Mn<sub>5</sub>Fe<sub>3</sub> [Cmmm] by PBEsol => unit cell dimension b 6.877 angstrom, density 9.046 g/cc
Ir<sub>2</sub>NiSn [P4/mmm] by SevenNet-0 (machine-learned potential) (remark: without LO-TO splitting) => maximum zone-center phonon frequency (no LO-TO splitting) 165 cm⁻¹